PBEsol gives NiRh3Co4 (space group P4mm) (uniaxial [110] strain of -2.25%, laterally clamped) a mean nearest-neighbour distance of 2.466 Å, a minimum distance from Ni to its nearest neighbors of 2.535 Å and a maximum first-shell Ni–neighbour separation r_max of 2.566 Å. r2SCAN predicts that YScSn6 (space group P4/mmm) has an enthalpy of formation of -0.31 eV per atom. r2SCAN gives AmO2 (space group P42/mnm) a max. atomic spin moment ms of 5.254 Bohr magnetons and an energy relative to the fluorite phase of 137.2 meV/atom. PBEsol+SOC gives ZrIrCo4 (space group F-43m) an electronic DOS in a window of about ±0.2 eV centered on the Fermi energy of 1.276 states/eV per atom, a max. atomic spin moment ms of 1.427 Bohr magnetons and a max. abs. orbital moment on a single atom of 0.101 Bohr magnetons. HSE06+D3 gives C8H8I4 (space group P21/c) a theoretical density of 3.173 g cm⁻³, a mean nearest-neighbour distance of 1.341 Å, a length of lattice vector a of 6.971 Å, a b-axis lattice constant of 13.34 Å, a unit cell dimension c of 8.866 Å and a lattice angle β of the conventional cell of 129.0 degrees. PBEsol+DMFT predicts that ZrNi4Sb (space group F-43m) (-1.2% biaxial strain in the (001) plane) has a largest screened d-shell local moment in the paramagnetic phase of 0.133 Bohr magnetons, a maximum instantaneous local moment of a d shell of 1.006 Bohr magnetons and a m*/m_band of 1.553. EAM (force field) predicts that Pt2Cu3Ag2 (space group R3m) has an atomic volume of 14.0 Å³ per atom. LDA gives C4F6 (space group R-3m) (at 1.5 GPa) a calculated lowest direct bandgap of 5.947 eV.